Simulation summary

formula  symmetry  theory  result
La₂Cu₂O₂SeS  No. 99  r2SCAN  rms displacement at 298 K (La, c) 0.081 Å; rms displacement at 298 K (La, perpendicular to c) 0.072 Å; rms displacement at 298 K (Cu, c) 0.131 Å; rms displacement at 298 K (Cu, perpendicular to c) 0.154 Å; rms displacement at 298 K (O, c) 0.096 Å; rms displacement at 298 K (O, perpendicular to c) 0.077 Å
La₃AgGeTe₇  No. 173  r²SCAN+rVV10  rms displacement at 298 K (Ag, c) 0.210 Å; rms displacement at 298 K (Ag, perpendicular to c) 0.115 Å; rms displacement at 298 K (La, c) 0.102 Å; rms displacement at 298 K (La, perpendicular to c) 0.100 Å; rms displacement at 298 K (Ge, c) 0.091 Å; rms displacement at 298 K (Ge, perpendicular to c) 0.108 Å
ordered BiSbTe₁.₅Se₁.₅  No. 160  r²SCAN+rVV10  rms displacement at 298 K (Se, c) 0.120 Å; rms displacement at 298 K (Se, perpendicular to c) 0.101 Å
AuPClF3  Pnma  r²SCAN+rVV10  rms displacement at 298 K (Cl, a) 0.169 Å; rms displacement at 298 K (Cl, b) 0.173 Å; rms displacement at 298 K (Cl, c) 0.202 Å; rms displacement at 298 K (F, a) 0.187 Å; rms displacement at 298 K (F, b) 0.208 Å; rms displacement at 298 K (F, c) 0.180 Å
CaCrB3O7  Cmme  r²SCAN+U  rms displacement at 298 K (Ca, a) 0.093 Å; rms displacement at 298 K (Ca, b) 0.093 Å; rms displacement at 298 K (Ca, c) 0.090 Å; rms displacement at 298 K (Cr, a) 0.056 Å; rms displacement at 298 K (Cr, b) 0.049 Å; rms displacement at 298 K (Cr, c) 0.047 Å
Na₃LiP₂O₇  No. 20  r2SCAN  rms displacement at 298 K (Na, a) 0.113 Å; rms displacement at 298 K (Na, b) 0.165 Å; rms displacement at 298 K (Na, c) 0.140 Å; rms displacement at 298 K (Li, a) 0.125 Å; rms displacement at 298 K (Li, b) 0.109 Å; rms displacement at 298 K (Li, c) 0.112 Å
barium silver oxide BaAg₆O₄  No. 52  r2SCAN  rms displacement at 298 K (O, a) 0.150 Å; rms displacement at 298 K (O, b) 0.141 Å; rms displacement at 298 K (O, c) 0.141 Å
Rb2UO4  I4/mmm  r2SCAN  rms displacement at 298 K (Rb, c) 0.113 Å; rms displacement at 298 K (Rb, perpendicular to c) 0.125 Å; rms displacement at 298 K (U, c) 0.085 Å; rms displacement at 298 K (U, perpendicular to c) 0.063 Å; rms displacement at 298 K (O, c) 0.119 Å; rms displacement at 298 K (O, perpendicular to c) 0.118 Å